Crystal; Symmetry; Case; Method; Magnetic moment per atom [μB per atom]
Ga2FeAsS3; Cm, #8; in the Ga2AlAsS3 lattice; HSE06; 0.71
Hf5Cr; P4/mmm, #123; -; PBEsol+SOC; 0.36
TaFeCoPb; F-43m, #216; -; LDA; 0.50
Zr2Co; I4/mmm, #139; -; LAK; 0.47
NiSnF6; R-3, #148; at a pressure of 2.5 GPa; r2SCAN; 0.25
Mn2Ni3Cu; P4/mmm, #123; -; PBEsol; 0.00
TiMnTe4; P-3m1, #164; at a pressure of 1.5 GPa; LDA; 0.43
Ti3CrN4; Pm-3m, #221; -; PBEsol+SOC; 0.30